First-principles data

When [Ru(C₄H₁₃N₃)(H₂O)₃]³⁺ in aqueous solution (octahedral, doublet, ligand bound by 3 amine N; ligand, in any protonation state: diethylenetriamine) is calculated with B3LYP-D4/C-PCM with no outer waters, the highest harmonic wavenumber is 3801 cm-1.